DFT results

We ran PBEsol+DMFT on Ti4S2Se5Te (P3m1) and found that its largest local d moment surviving at long times in the paramagnet is 0.087 Bohr magnetons, its maximum equal-time d-shell moment is 1.531 Bohr magnetons and its quasiparticle mass enhancement is 1.120.
We ran rVV10 on C$_4$H$_5$N$_2$O$_3$P (P2$_1$/c, no. 14) (under 1 GPa pressure) and found that its computed minimum direct energy gap is 2.272 eV.